compound, symmetry, system, functional, lattice constant a [angstrom], lattice parameter c [angstrom], ⟨d⟩ from the doped site to its 6 NNs [angstrom], volume change per atom [%]
delta-Pd2Al3, P-3m1, "Zr substituting for Al (6-fold site), 11.1% Zr", r2SCAN, 4.321, 5.148, 2.684, 4.706